Computed values

HSE06 hybrid DFT run on La8AsSe4S3 (R-3m, No. 166) finished: density of electronic states g(E) within roughly 0.4 eV on either side of the Fermi level = 0.384 states/eV per atom
HSE06@PBE run on SnGe4Te5 (Cm), (010) surface, 4.2 Å film finished: calculated direct band gap = 0.802 eV
DFT (PBEsol) run on Nb2Au(100) surface (P4/nmm, No. 129), 8.4 Å thick film finished: workfunction = 3.8 eV
DFT (PBEsol) run on RhPd3As8 (R-3, No. 148) finished: lowest zone-center optical phonon frequency (negative if imaginary) = 92.92 1/cm
WC run on CaLaAuZn (F-43m, No. 216), Ag atom occupying an Au lattice site (Ag_Au), site fraction 1/8 finished: density of electronic states g(E) within roughly 0.4 eV on either side of the Fermi level = 0.687 states/eV per atom
r2SCAN+rVV10 run on Co7Ni (Fm-3m, No. 225) finished: formation energy per atom = 0.0 eV per atom
HSE06 hybrid DFT run on Sc3SiSe2 (C2/c, No. 15), neutral H at an interstitial site (H_i), 36-atom simulation cell, with respect to the elemental phases (remark: doubtful: it includes the strain energy of another functional's geometry) finished: E_f = 0.5 eV
DFT (PBEsol) run on Eu2RuH6 (Fm-3m, No. 225) finished: maximum site-projected spin moment = 6.725 μ_B
r2SCAN+rVV10 run on NiCu7Zn4 (P-1), neutral Zn vacancy (site 2 of 2), 24-atom cell finished: density of electronic states g(E) within roughly 0.4 eV on either side of the Fermi level = 0.339 states/eV per atom
HSE06 hybrid DFT run on TaPt2Si3(110) surface (Pmc21, No. 26), 10.0 Å thick film finished: density of electronic states g(E) within roughly 0.2 eV on either side of the Fermi level = 0.275 states/eV per atom
DFT (PBEsol) run on YMoN3(110) surface (P21/m, No. 11), 6.0 Å thick film finished: ionisation energy = 5.5 eV
r2SCAN+D3(BJ)-ATM run on lutetium vanadate (C2/c, No. 15), Pd atom occupying a Lu lattice site (Pd_Lu), site fraction 1/4 finished: total spin moment per cell = 1 μ_B, maximum site-projected spin moment = 0.584 μ_B
r2SCAN+rVV10 run on CuMnBr6 (C2/m, No. 12), Fe atom occupying a Cu lattice site (Fe_Cu), site fraction 1/4 (remark: doubtful) finished: substitution energy = -1.4 eV
HSE06+D3 run on Hf2ZrSe4Te2 (Cm, No. 8) finished: calculated E_g = 0.4 eV
DFT-LDA run on Fe12Ga2SiGe (I4/mmm, No. 139) (remark: doubtful: it includes the strain energy of another functional's geometry) finished: formation energy per atom = -0.2 eV per atom
r2SCAN+D3(BJ) run on ordered Hf0.2Zr0.8Zn (P4/mmm, No. 123), Ti atom occupying a Hf lattice site (Ti_Hf), site fraction 1/4 finished: substitution energy = 0.1 eV
r2SCAN meta-GGA run on Nb2V2S5Te3 (Pm, No. 6) (remark: doubtful: it includes the strain energy of another functional's geometry) finished: formation energy per atom = -0.9 eV per atom
DFT (PBEsol) run on Mg3Hf2TiN6 (C2/m), (100) surface, 19.8 Å film finished: CBM depth below vacuum = 3.2 eV
mBEEF run on Nb14MoRh (P4/mmm, No. 123) finished: density of electronic states g(E) within roughly 0.4 eV on either side of the Fermi level = 1.039 states/eV per atom
HSE06 hybrid DFT run on Ir2P3N (P21) finished: mean atomic volume = 14 Å^3/atom
HSEsol run on YbCuAs2(100) surface (P4/nmm, No. 129), 5.8 Å thick film finished: calculated E_g = 0.0 eV
r2SCAN meta-GGA run on Heusler HfCo2Sn, Ni atom occupying a Co lattice site (Ni_Co), site fraction 1/16 (remark: doubtful) finished: total spin moment per cell = 17 μ_B
r2SCAN+SOC run on ScCuGa2 (P4/mmm, No. 123), Hf atom occupying a Sc lattice site (Hf_Sc), site fraction 1/8 finished: substitution energy = 0.1 eV
TASK run on AlGaTe5 (P1, No. 1) finished: calculated E_g = 1.2 eV